Ca2IrPd3Sn4 [P-4m2], Mg substituting for Ca, 1 in 8 by HSE06 => density of states N(E) averaged over approximately EF ± 0.4 eV 0.359 states/eV per atom
PtSTe [Pm], Se substituting for S (site 3 of 4), 1 in 16 by rVV10 => density of states N(E) averaged over approximately EF ± 0.4 eV 0.380 states/eV per atom
triclinic Ti-Al compound Ti₃Al₇ [P1̄, triclinic] by HSE06 => density of states N(E) averaged over approximately EF ± 0.4 eV 0.349 states/eV per atom
Ta3B2 [P4/mbm], Na substituting for Ta (12-fold site), 1 in 18 by r2SCAN => density of states N(E) averaged over approximately EF ± 0.4 eV 0.297 states/eV per atom